First-principles data

r2SCAN+D4 predicts that Nb2S4Sb3 (001) (Pm, no. 6) has a surface energy per unit area of 0.2 J m-2. GGA-PBEsol predicts that Ga2S8SrY9 (101) (P2/m, no. 10) has a surface energy per unit area of 0.9 J m-2.